Simulation summary

According to r2SCAN, Mn3OF5 (C2/m, no. 12) has a volume of 12.3 Å³/atom.
According to r²SCAN+rVV10, GeSb4Se4 (P-3m1, no. 164) has a volume of 27.2 Å³/atom.